cubic Cs$_2$NaYBr$_6$ [Fm$\bar{3}$m], lattice parameters set to Cs$_2$NaYCl$_6$ values | HSE06@PBE | calculated band gap: 5.5 eV